First-principles data

Task: estimate the PBEsol result for the (100) facet of tetragonal AgBiOTe [No. 129] (t$_{film}$ = 4.1 Å).
Answer: electron affinity 3.80 eV